| formula | symmetry | system | method | remark | result |
|---|---|---|---|---|---|
| bare RuAl(110) | - | surface Ru atom (bonded to 6 Al and 4 Ru, and to O of the adsorbate; 0.1 Å above the adsorbate-free surface's top heavy atom) beside intact adsorbed H2O2, coverage 1.00 per nm² | r²SCAN on r²SCAN+rVV10 geometries | at best metastable, as a reacted form is lower | Bader charge on Ru in the ground state -1.55 e; q_Bader(Ru) with the core hole (hole charge included) -1.40 e |
| LaB6 | Pm-3m | r2SCAN structure | PBEsol | - | G/A (ballistic) across (001) 0.480 ×10¹⁵ S/m²; G/A (ballistic) across (110) 0.445 ×10¹⁵ S/m²; G/A (ballistic) across (111) 0.455 ×10¹⁵ S/m² |
| NbF5 adsorbed on the hydroxylated (0001) surface of α-Al2O3, with 15.3 bridging OH groups per nm² | - | coverage 0.73 per nm², intact | rev-vdW-DF2//r²SCAN+rVV10 | not checked against measurements; counts from the monomer, though the vapour can be largely dimers; a bond of the surface opens | binding energy to the surface (negative if bound) -1.57 eV |
| SiO2 on the polar faces of 4H-SiC | - | O atom (bonded to 1 C at 1.48 Å and 1 Si at 1.69 Å with an angle of 120°; 5.1 Å from the defect's centre; 0.6 Å into the amorphous SiO2 from the interface at the C face (000-1) of 4H-SiC) at an O vacancy (charge 0; 1.7 Å into the amorphous SiO2 from the interface at the C face (000-1) of 4H-SiC) in a stack | r²SCAN ΔSCF on HSE06 geometries | atoms' shifts narrowly missed their lab check; one small model of the interface | O 1s core-level shift with respect to the mean binding energy in the interior of a-SiO2 without the defect -0.60 eV |
| amorphous In-Ga-Zn oxide (In:Ga:Zn = 2:1:1) | - | Ga atom (bonded to 5 O; 3.54 Å from the defect) at interstitial H (charge -1; as a hydroxyl; nearest metals In at 2.8 Å, In at 2.8 Å, In at 2.9 Å, In at 3.0 Å and In at 3.1 Å) | r2SCAN | not checked against measurements; a learned potential made the glass; it may ionize in a larger cell; metals trap two of the electrons, and in HSE06 such forms are almost never as stable as charge +1; includes a lasting rearrangement of the glass; without the cell's charged background, about 0.2 eV higher per unit of positive charge; with the core hole its sign may differ | Ga 1s binding energy shift in the initial-state approximation, relative to the Ga mean in the pristine film 0.14 eV; Ga 1s BE shift (initial state only, same atom, defective minus pristine) 0.14 eV |
| otherwise H-covered Ge(001) with a (2×1) reconstruction | - | reaction GeH4(g) → GeH3* + H* (dissociative adsorption) at the two atoms of one dimer (bare Ge and bare Ge), 2.56 nm² cell | transition-state theory on rev-vdW-DF2//r²SCAN+rVV10 | r2SCAN+rVV10 missed its lab check on barriers | log10(rate/s⁻¹) per free site from the gas at 1 Torr, 300 °C -0.3; log10(rate/s⁻¹) per free site from the gas at 1 Torr, 400 °C 0.2; log10(rate/s⁻¹) per free site from the gas at 1 Torr, 500 °C 0.6; log10(k/s⁻¹) from the adsorbed state at 300 °C 6.9; log10(k/s⁻¹) from the adsorbed state at 400 °C 7.7; log10(k/s⁻¹) from the adsorbed state at 500 °C 8.3 |
| amorphous-phase In2O3 | - | metal with a share of the trapped electrons at an O vacancy holding one H (charge -1; with two electrons trapped on metals) | HSE06 on r²SCAN geometries | such values missed their lab check, which had only other elements; a learned potential made the glass; most sites may ionize in a larger cell; some sites include a lasting rearrangement of the glass; most sites are probably less stable than at charge +1 | mean absolute nuclear quadrupole coupling constant C_Q of indium-115 across 5 sites where that atom is indium 256 MHz; magnitude of the ¹¹⁵In NQCC C_Q, lowest of 5 In-occupied sites 168 MHz; maximum magnitude of the ¹¹⁵In quadrupolar coupling constant C_Q over 5 In sites 405 MHz; standard deviation (1σ) of the magnitude of the ¹¹⁵In quadrupolar coupling constant C_Q over 5 In sites 90 MHz |
| SiH(NMe2)3 adsorbed on bare NiSi(010), in the setting Pnma, whose b is the shortest axis | - | coverage 0.89 per nm², intact | rev-vdW-DF2 | may include a relaxation of the slab itself; the thin slab distorts; the surface is metastable, as it has a lower form; at best metastable, as a reacted form is lower in r2SCAN+rVV10 | shortest Si(adsorbate)-Ni(surface) bond length 2.31 Å |
| a-In-Ga-O (cation ratio In:Ga = 1:1) | - | O atom (bonded to 1 In and 2 Ga; 3.22 Å from the defect) at an O vacancy (charge +2; the missing O was bonded to 2 In and 1 Ga; nearest metals In at 2.2 Å, In at 2.4 Å, Ga at 2.8 Å, Ga at 3.1 Å and Ga at 3.4 Å) | r2SCAN | such values missed their lab check; a learned potential made the glass; includes a lasting rearrangement of the glass | ¹⁷O quadrupolar coupling constant C_Q 4.54 MHz; electric-field-gradient (EFG) asymmetry η 0.20 |
| amorphous In-Ga-Zn-O (In:Ga:Zn = 1:1:2) | - | In atom (bonded to 5 O; 3.54 Å from the defect) at an O vacancy holding one H (charge -1; as H on metal; the missing O was bonded to 1 In and 2 Zn; nearest metals Zn at 1.9 Å, Zn at 2.3 Å, Zn at 2.9 Å, In at 2.9 Å and Zn at 3.3 Å) | r2SCAN | such values missed their lab check, which had only other elements; a learned potential made the glass; it may ionize in a larger cell; metals trap two of the electrons, and in HSE06 such forms are almost never as stable as charge +1; includes a lasting rearrangement of the glass | quadrupole coupling constant C_Q of ¹¹⁵In -340 MHz; electric-field-gradient (EFG) asymmetry η 0.87 |
| the gas-phase dissociation Mg(EtCp)⁻ → Mg + EtCp⁻ | - | - | ωB97M-V//ωB97X-D3(BJ) | not checked against measurements | 0 K dissociation energy 1.07 eV |
| B-substituted InAs (F-43m, 3.12% B occupancy on the In site, 5.6×10²⁰ cm⁻³) | - | periodic array of neutral dopants, at the undoped r2SCAN+rVV10 lattice, no spin-orbit coupling | r2SCAN | not checked against measurements | number of itinerant carriers in the host bands per dopant 0.00 |